Computed values

[optB86b-vdW] Y2Co4SiGeAs2 (space group Amm2) (remark: doubtful: it includes the strain energy of another functional's geometry): ΔE_mix vs. I4mm YCo2SiAs and I4mm YCo2GeAs = -0.057 meV per atom